Formula & Space group & Case & Functional & Result \\
\hline
Rb2S3 & Cmc21 & - & HSE06@PBE & calculated minimum direct band gap 2.421 eV \\
CoCuInSb & No. 31 & As incorporated on the Sb sublattice, 12.5% As doping & DFT (r2SCAN) & density of states N(E) averaged over approximately E_F ± 0.4 eV 0.538 states/eV per atom \\
YRu2Si2 & No. 139 & Hf incorporated on the Y sublattice, 1 of 5 replaced & DFT (PBEsol) & density of states N(E) averaged over approximately E_F ± 0.4 eV 0.469 states/eV per atom \\
Hf2ZrW3N6 & No. 174 & neutral W vacancy defect (6-fold site), cell size N_atoms = 36 & DFT (PBEsol) & avg. 1NN radial relaxation around the defect (+ outward, − inward) 0.132 Å; largest displacement of a host atom 0.149 Å \\